1. TiCrN2 [P4/mmm]: DFT-PBE a-axis lattice constant 2.975 Å, c-axis lattice parameter 4.181 Å
2. LaSiGeTaO8 [I-4m2]: DFT-PBEsol calculated VBM–CBM gap 3.15 eV
3. Co3Au [Pm-3m]: EAM (force field) average volume per atom 12.6 A^3/atom
4. zincblende ZnSe, (110) surface, film 12.0 angstroms in thickness: DFT-PBEsol ionisation energy 5.67 eV; vs experimental value: ionisation energy = 6.82 eV ((110) face, photothreshold)
5. In2Ga3N2As3 [Imm2], (100) surface, film 3.9 angstroms in thickness: rSCAN calculated VBM–CBM gap 0.00 eV
6. MgCd2PAs [P3m1], V_Cd^{×} (next to 3 As, 3 Cd and 1 P), 30-atom supercell: DFT-PBEsol calculated largest energy gap near the Fermi level 0.241 eV, calculated ε(lowest unoccupied) − ε(highest occupied) 0.000 eV
7. Cd3F2Br4 [I4/mmm]: DFT (LDA) (remark: without LO-TO splitting) highest phonon wavenumber at q = 0 (without LO–TO splitting) 546 1/cm
8. CuYOS [R3m], (11-20) surface, film 11.4 angstroms in thickness: DFT-PBEsol ionisation energy 4.01 eV
9. TiMoN2 [P-6m2]: DFT-PBE density of states N(E) averaged over approximately EF ± 0.2 eV 0.341 states/eV per atom, Fermi velocity averaged over the Fermi surface 2.088 10⁵ m/s
10. CSi7 [Amm2], neutral O interstitial, 32-atom cell: DFT-PBEsol density of states N(E) averaged over approximately EF ± 0.4 eV 0.118 states/eV per atom
11. GeSiO4 [Pmn21]: SevenNet-l3i5 (machine-learned potential) average volume per atom 8.8 A^3/atom
12. CdNiTiTe4 [R3m]: PBE+D2 (remark: doubtful: it includes the strain energy of another functional's geometry) formation energy from the elements -0.23 eV/atom